Calculated properties

Ru (P63/mmc), ordered alloy formed by replacing 1 out of every 16 Ru atoms with Os, cell formula Ru15Os, SG P-6m2, charge 0 by DFT-PBEsol -> mean lattice constant a (of the host's cell) 2.693 Å, mean lattice constant c (of the host's cell) 4.254 Å
InP (F-43m), ordered alloy formed by replacing 1 out of every 8 In atoms with Ge, cell formula In7GeP8, SG F-43m, charge 0 by DFT-PBEsol -> mean lattice constant a (of the host's cell) 5.854 Å
Cu (Fm-3m), ordered alloy with Mo on 1 of 16 Cu sites, neutral Cu15Mo cell of symmetry Im-3m by DFT-r2SCAN -> mean lattice constant a (of the host's cell) 3.610 Å
GaN (P63mc), ordered alloy formed by replacing 1 out of every 8 Ga atoms with Sc, wurtzite phase, neutral Ga7ScN8 cell with P3m1 symmetry by DFT-r2SCAN -> mean lattice constant a (of the host's cell) 3.229 Å, mean lattice constant c (of the host's cell) 5.217 Å
W (Im-3m), ordered alloy formed by replacing 1 out of every 16 W atoms with Sn, charge-neutral W15Sn cell with Pm-3m symmetry by DFT-PBEsol -> mean lattice constant a (of the host's cell) 3.168 Å
Mo (Im-3m), ordered alloy with As on 1 of 16 Mo sites, neutral Mo15As cell of symmetry Pm-3m by RPBE -> mean lattice constant a (of the host's cell) 3.171 Å